In5P3S3 in Pmm2; sX-LDA; computed E_gap: 1.25 eV
PtRb₂Te₂ in No. 71; BEEF-vdW; computed E_gap: 0.96 eV